DFT results

DD-PBE0 on r²SCAN+rVV10 cells run on amorphous SrTiO3 (remark: a learned potential made the glass) finished: theoretical gap with tail states = 5.67 eV
r²SCAN+rVV10 on r²SCAN geometries run on interstitial Mo impurity in a-Si:H with hydrogen concentration of 10 at.%, mean of per-cell minimum-energy sites (remark: not checked against measurements; a learned potential made the glass; charge or spin leaves the guest in some cells) finished: transition level above valence band (+2/+1) = 0.20 eV, transition level above valence band (+1/0) = 0.40 eV
PBE0-D3(BJ)//ωB97X-D3(BJ) run on dissociative electron ionisation of an isolated CoF(OH) molecule into CoF⁺, neutral OH and 2 outgoing electrons (remark: not checked against measurements) finished: thermochemical threshold energy at 0 K = 12.82 eV
PBE0-D3(BJ) run on the gas-phase reaction Sb(vinyl)3 → Sb(vinyl)2 + vinyl finished: Sb-C distance to the leaving ligand in the reactant = 2.140 Å, total Wiberg-Mayer bond order to the leaving ligand = 0.91, relaxed force constant of the bond that breaks = 214 N/m, Bader charge on the leaving ligand in the reactant = -0.40 e, electronic dissociation energy to unrelaxed fragments = 297 kJ/mol
B2GP-PLYP-D3(BJ)//ωB97X-D3(BJ) run on gaseous VO2, name: vanadium dioxide (remark: this method's mean absolute error is over its lab check's limit; the double hybrid and the other functionals disagree) finished: adiabatic ionization energy = 7.78 eV
r²SCAN on r²SCAN+rVV10 geometries run on free-standing (111) slab of polar orthorhombic (Pca21) ZrO2 with 5 cation layers, peroxide-type oxygen adsorption on both sides, 1 O per side per 46 Å² cell, polar c-axis (remark: not checked against measurements) finished: energy of the crystal that it was cut from relative to the bulk monoclinic (P21/c) phase = 50.0 meV per cation
RPBE//rev-vdW-DF2 run on scission of surface-bound Rh(CH2CHCH2)2 into surface-bound Rh(CH2CHCH2) and CH2CHCH2 on Rh(111) (remark: this method puts whole depositions too far uphill) finished: reaction energy (each species adsorbed separately) = -0.44 eV
r²SCAN-D4//ωB97X-D3(BJ) run on gas-phase ion-pair dissociation e⁻ + CHBrI2 → CHI2⁺ + Br⁻ + e⁻ (remark: not checked against measurements) finished: thermochemical threshold energy at 0 K = 6.81 eV
r²SCAN+rVV10 run on a free-standing (111) film of 5 cation layers cut from polar orthorhombic (Pca21) Hf0.5Zr0.5O2, polar axis c, Hf and Zr in alternate planes, with 2 H2O taken up on each face per 45 Å² cell (remark: not checked against measurements; sensitive to the arrangement of H) finished: vacuum level at the polarization's positive face minus that at its negative face = -1.43 eV, change in ionisation energy from the bare film (from the bulk band edge, mean of both faces) = -0.11 eV
HSE06-D3(BJ)//r²SCAN+rVV10 run on amorphous HfO2 with 6.7 F per nm², reaction F* + SiMe3(NMe2) → NMe2* + SiMe3F (SiMe3(NMe2) = (dimethylamino)trimethylsilane), 1.19 nm² cell (remark: r2SCAN+rVV10 missed its lab check on barriers; one patch of a glass that a learned potential made; the slab has a lower form) finished: activation barrier (from the adsorbed state) = 1.78 eV, transition-state energy (relative to the separated reactants) = 0.12 eV
rev-vdW-DF2 run on surface reaction SiCl* + H* → HCl* + Si* on the Mo(110) surface (remark: not checked against measurements) finished: reaction energy (each species adsorbed separately) = 1.63 eV
HSE06 on r²SCAN geometries run on gallium(III) phosphide in F-43m, 1/2[1-10](111) slip, shuffle plane, 2% in-plane biaxial compression (remark: not checked against measurements) finished: unstable stacking fault energy (also relaxed sideways) = 1414 mJ/m²
r²SCAN with spin–orbit coupling + Boltzmann transport with a constant mean free path run on molybdenum platinum silicide MoPt2Si3 in Pmc21, r2SCAN-relaxed structure, a < c < b (remark: the same calculation in r2SCAN missed its lab check; so anisotropic that a polycrystal's value can lie far from the mean) finished: apparent carrier density from the size of the mean Hall coefficient at 295 K = 7.81 ×10²² cm⁻³, Hall mobility at 295 K per nm of mean free path = 0.314 cm²/(V s)
PBE0-D3(BJ)//ωB97X-D3(BJ) run on the gas-phase dissociative electron attachment e⁻ + iPr-fmd → (CH3)2CHNCHNC(CH3)2 + H⁻, parent molecule: the neutral radical of the N,N'-diisopropylformamidinato ligand (remark: not checked against measurements) finished: thermochemical threshold energy at 0 K = 0.90 eV
optB88-vdW//rev-vdW-DF2 run on reaction AlCl* + H* → Al* + HCl* on Al-terminated θ-CuAl2(001) (remark: the same calculation in rev-vdW-DF2 missed its lab check; only an estimate, as no saddle converged; the top lies below the separated reactants or products) finished: activation barrier from the separately adsorbed reactants = 1.31 eV
harmonic transition-state theory on RPBE//rev-vdW-DF2 run on decomposition of surface-bound CH3C(CH)NC(CH3)(O)O to surface-bound CH3C(CH)NC(CH3)O and oxygen adatom on Cu(111) finished: log10 of the forward rate constant in s⁻¹ (200 °C) = 10.9, log10 of the forward rate constant in s⁻¹ (300 °C) = 11.3, log10 of the forward rate constant in s⁻¹ (400 °C) = 11.6, log10 of the backward rate constant in s⁻¹ (300 °C, per site at unit coverages) = 2.8
r²SCAN with spin–orbit coupling + Boltzmann transport with a constant mean free path run on Y2Ir3Si5 in Ibam, r2SCAN structure, axes c < a < b (remark: not checked against measurements) finished: transverse orbital magnetoresistance Δρ/ρ (averaged over three axes, with field times mean free path at 100 T nm) = 3.5 %, transverse orbital magnetoresistance Δρ/ρ (averaged over three axes, with field times mean free path at 1000 T nm) = 90 %, longitudinal orbital magnetoresistance Δρ/ρ (averaged over three axes, with field times mean free path at 100 T nm) = 1.5 %, longitudinal orbital magnetoresistance Δρ/ρ (averaged over three axes, with field times mean free path at 1000 T nm) = 25 %
r2SCAN run on molybdenum disilicide in I4/mmm, unsupported (101) film with a thickness of 1.19 nm, made, 12-atomic-layer slab, Si-terminated on both sides, unrelaxed spacing of 0.99 Å to the subsurface Mo layer, T = 300 K, transport along [010], projected onto atomic spheres finished: share of the ballistic conductance (layer 1 from the top, Si) = 4.7 %, share of the ballistic conductance (layer 2 from the top, Mo) = 28.0 %, share of the ballistic conductance (layer 3 from the top, Si) = 1.2 %, share of the ballistic conductance (layer 4 from the top, Si) = 1.4 %, share of the ballistic conductance (layer 5 from the top, Mo) = 13.9 %, share of the ballistic conductance (layer 6 from the top, Si) = 0.9 %
r²SCAN+rVV10 run on GaMe3 adsorbed on θ-TaN(0001), with a full layer of NH in the places of the next N, 1.12 intact molecules per nm² (remark: an idealized termination) finished: shortest nonbonded distance from adsorbate Ga to surface H = 2.68 Å
r²SCAN+rVV10 with PBEsol's Born charges and ε∞ run on Ruddlesden–Popper (RP) compound Ba3Hf2O7, (001)-oriented film under +2% biaxial strain, space group I4/mmm, axes of the ideal Ruddlesden-Popper cell with a ≤ b, single domain, 0 K, constant strain (remark: not checked against measurements; functionals give different space groups) finished: mean static permittivity = 40.1, static permittivity normal to the film = 19.0, static permittivity along a = 50.7, static permittivity along b = 50.7, static permittivity along c = 19.0
TASK run on half-Heusler BiMgNi in F-43m (remark: not checked against measurements) finished: ballistic conductance per area (across the (001) plane) = 0.668 ×10¹⁵ S/m², ballistic conductance per area (across the (110) plane) = 0.658 ×10¹⁵ S/m², ballistic conductance per area (across the (111) plane) = 0.685 ×10¹⁵ S/m², ballistic conductance per area (mean over all planes) = 0.671 ×10¹⁵ S/m²
CCSD(T)//ωB97X-D3(BJ) run on electron-impact fragmentation of W(NH2)2 gas into the positive ion W(NH2)⁺ and the negative ion NH2⁻ (remark: not checked against measurements; a ground state's spin is unsure) finished: thermochemical threshold energy at 0 K = 10.06 eV
TASK run on Si dangling bond back-bonded to two Si atoms and one O atom near the interface of a Si(001)/SiO2/Al-doped HfO2 stack, depth 0.6 Å in the Si, upper (001) face against SiO2, interface 1 (remark: one site in one model; shallow levels aren't counted) finished: stable charge with the Fermi level at the VBM of Si = 0.00 e, stable charge with the Fermi level at the CBM of Si = -1 e
RPBE//rev-vdW-DF2 run on CO(a) → C(a) + O(a) step on a NbSi2(10-12) slab with Si termination (remark: not checked against measurements; the surface itself rearranges) finished: reaction energy (each species adsorbed separately) = -0.53 eV